Calculated properties

1. the reaction Ti(CH3)Cl3* + Al* → Ti(CH3)Cl2* + AlCl* on Al-terminated γ-TiAl(110): harmonic transition-state theory on RPBE//rev-vdW-DF2 log10 of the forward rate constant in s⁻¹ at 200 °C, per site at unit coverages 9.6, log10 of the forward rate constant in s⁻¹ at 300 °C, per site at unit coverages 10.1, log10 of the forward rate constant in s⁻¹ at 400 °C, per site at unit coverages 10.5
2. elementary step cyclo[CH₂CH₂CH₂CH₂CH₂CH₂]* → cyclo[CH₂CH₂CH₂CH₂CH₂CH]* + H* over Si-terminated MoSi₂(112) (tetragonal phase): harmonic transition-state theory on optB88-vdW//rev-vdW-DF2 (remark: the same calculation in rev-vdW-DF2 missed its lab check on barriers) log10 of the forward rate constant in s⁻¹ at 200 °C -2.0, log10 of the forward rate constant in s⁻¹ at 300 °C 0.5, log10 of the forward rate constant in s⁻¹ at 400 °C 2.2, log10 of the site-normalized backward rate constant in s⁻¹ at unit coverages, 300 °C -5.8, log10 γ at 300 °C, γ = reaction probability per gas-surface collision -10.2
3. reaction Ru(CH3C(CH2)C(CH2)CH2)(CO)3* → Ru(CO)3* + CH3C(CH2)C(CH2)CH2* on Ru/Si-terminated CsCl-type RuSi(110): harmonic transition-state theory on RPBE//rev-vdW-DF2 log10 of the forward rate constant in s⁻¹ at 200 °C 8.7, log10 of the forward rate constant in s⁻¹ at 300 °C 9.6, log10 of the forward rate constant in s⁻¹ at 400 °C 10.2, log10 of the site-normalized backward rate constant in s⁻¹ at unit coverages, 300 °C 5.5
4. the reaction N2H4* → NH2NH* + H* on Ru(0001) precovered with 1.3 (EtCp) per nm², 1.59 nm² cell: harmonic transition-state theory on RPBE//rev-vdW-DF2 log10 of the forward rate constant in s⁻¹ at 200 °C 4.3, log10 of the forward rate constant in s⁻¹ at 300 °C 5.9, log10 of the forward rate constant in s⁻¹ at 400 °C 7.0, log10 of the site-normalized backward rate constant in s⁻¹ at unit coverages, 300 °C 1.6
5. reaction MoO(PhEt)* → MoO* + PhEt* on Mo(321), PhEt: ethylbenzene: harmonic transition-state theory on r2SCAN+rVV10//rev-vdW-DF2 (remark: the same calculation in rev-vdW-DF2 missed its lab check on barriers) log10 of the forward rate constant in s⁻¹ at 200 °C 3.4, log10 of the forward rate constant in s⁻¹ at 300 °C 5.0, log10 of the forward rate constant in s⁻¹ at 400 °C 6.2, log10 of the site-normalized backward rate constant in s⁻¹ at unit coverages, 300 °C 5.4
6. bond cleavage in cyclo[C(CCO)CCHCHCH]* yielding cyclo[C(C)CCHCHCH]* and CO* on the Rh(211) slab: harmonic transition-state theory on optB88-vdW//rev-vdW-DF2 (remark: the same calculation in rev-vdW-DF2 missed its lab check on barriers) log10 of the forward rate constant in s⁻¹ at 200 °C 9.0, log10 of the forward rate constant in s⁻¹ at 300 °C 9.7, log10 of the forward rate constant in s⁻¹ at 400 °C 10.2, log10 of the site-normalized backward rate constant in s⁻¹ at unit coverages, 300 °C 3.0
7. TaCl₅* + SiCl₃* -> TaCl₄* + SiCl₄* on Si-terminated TaSi₂ (101̄2): harmonic transition-state theory on optB88-vdW//rev-vdW-DF2 (remark: the same calculation in rev-vdW-DF2 missed its lab check on barriers; the surface itself rearranges; the barrier may be far too high, as the path may not begin at the reactant's lowest pose; further bonds break past the saddle) log10 of the forward rate constant in s⁻¹ at 200 °C, per site at unit coverages -3.8, log10 of the forward rate constant in s⁻¹ at 300 °C, per site at unit coverages -1.0, log10 of the forward rate constant in s⁻¹ at 400 °C, per site at unit coverages 1.0, log10 of the site-normalized backward rate constant in s⁻¹ at unit coverages, 300 °C 3.3
8. reaction 2 NH* → NH2* + N* on Mo/N-terminated β-Mo2N(001): harmonic transition-state theory on RPBE//rev-vdW-DF2 (remark: a much lower path may exist) log10 of the forward rate constant in s⁻¹ at 200 °C, per site at unit coverages -8.3, log10 of the forward rate constant in s⁻¹ at 300 °C, per site at unit coverages -4.6, log10 of the forward rate constant in s⁻¹ at 400 °C, per site at unit coverages -2.0, log10 of the site-normalized backward rate constant in s⁻¹ at unit coverages, 300 °C -3.5